Computed values

Q: What does LAK ΔSCF on r2SCAN geometries give for an O atom (neighbours Ga at 1.87 Å (which has 4 O), Zn at 2.03 Å (4 O), In at 2.26 Å (6 O), In at 2.61 Å (6 O)) in amorphous indium gallium zinc oxide with an atomic ratio of In:Ga:Zn = 2:2:1 (quenched structure 8, no defects) (remark: not checked against measurements; a learned potential made the glass)?
A: The XPS chemical shift ΔEb of the O 1s level relative to its mean in the defect-free film is -0.37 eV.